Within HSE06, Pb substituting for Mg in CaMg2Pd9 (P4/mmm) (1 in 4) (remark: doubtful: it includes the strain energy of another functional's geometry) is found to have an energy of substitution of 0.4 eV.
Within PET-MAD-S 1.6+D3(BJ) (machine-learned potential), HgS2Tl4 (P-1, no. 2) is found to have a heat of formation of -0.4 eV/atom.
Within HSE06, AsPRh (P2_1/c, no. 14) is found to have a calculated band gap of 0.9 eV.
Within r2SCAN+SOC, the point defect Ge_Ga in As3Ga3Sc10 (P-62m, no. 189) (substitution level 1/6) (remark: doubtful: it includes the strain energy of another functional's geometry) is found to have an energy of substitution of -0.8 eV.